Simulation summary

tetragonal Hf5AlPb2 [#140] was studied in PBEsol, where its bulk modulus equals 118 GPa.